| Crystal | Space group | Method | Result |
|---|---|---|---|
| Sr₃Ag₇Ga₂ | R3̄m, rhombohedral | r2SCAN | average interband ε₂ between 800 and 2500 nm 49 |
| Ba₂SrSb₂ | P3̄m1, trigonal | r²SCAN+rVV10 | mean atomic volume 42.2 A^3/atom |
| 2,3-dihydroxysuccinic acid | P1̄, triclinic | r²SCAN+rVV10 | modulus of elasticity in shear 16.5 GPa; E-modulus 41.2 GPa; transverse contraction ratio 0.25; calculated density 1.94 g/cm3; hydrostatic bulk modulus 21.0 GPa; universal anisotropy index A^U 4.9 |
| C₂₄H₂₄N₁₀O₈Zn | P1̄, triclinic | r²SCAN+rVV10 | average electron effective mass 1.60 m_0 |
| Cs₃TlCd₂Br₈ | P3̄m1, trigonal | r²SCAN+rVV10 | calculated E_g^dir 3.64 eV; calculated band gap with SOC 3.06 eV |
| Rb₄Pd₃Br₁₀ | I4/mmm, tetragonal | r²SCAN+rVV10 | E_form -1.18 eV/atom |
| Sc₂AgAu₂Zn₃ | P4̄m2, tetragonal | r2SCAN | real dielectric function ε_1(633 nm) -8.2; imaginary dielectric function ε_2(633 nm) 9.4 |
| Bi2SeS2 | Immm | r²SCAN+rVV10 | mean atomic volume 29.5 A^3/atom |
| SrRu(BO3)2 | R-3 | r2SCAN | DOS effective mass m_d* of the conduction band 10 m_0; effective density of states in the conduction band at 300 K 8e+20 cm^-3; energy distance to the next-lowest conduction band with the same spin orientation 0.01 eV; hole mass 5.7 m_0; effective hole mass for density of states calculations 6.3 m_0; VB effective density of states at 300 K 4e+20 cm^-3 |
| Sr₂Rh₅B₄ | Fmmm, orthorhombic | r2SCAN | unscreened free-carrier plasma energy ħω_p 3.28 eV; minimum principal-axis bare plasma energy ħω_p,min 3.07 eV; lowest plasmon energy 12.97 eV; −ε_1/ε_2 at 633 nm 0.01; solar energy absorption of an opaque layer 49 %; fraction of daylight transmitted by a 10-nm-thick film 30 % |
| Ti₅Re₂₄ | I4̄3m, cubic | r2SCAN | abs. cross section per particle volume (small sphere in water, 400–700 nm) 7.9 μm²/μm³; abs. cross section per particle volume (small sphere in water, 700–1350 nm) 2.7 μm²/μm³ |
| Ag2Al2GeO6 | C2/m | r2SCAN | DOS effective mass m_d* of the conduction band 0.57 m_0; effective density of states in the conduction band at 300 K 1.1e+19 cm^-3; energy of the next conduction band above the lowest one 3.75 eV; hole mass 2.3 m_0; effective hole mass for density of states calculations 3.9 m_0; VB effective density of states at 300 K 2e+20 cm^-3 |